{"compound": "cubic HgSO₄ (mercuric sulfate)", "space_group": "#216", "system": "at 6 GPa", "method": "TPSS", "directionally averaged hole effective mass (harmonic mean) [mₑ]": 4.746}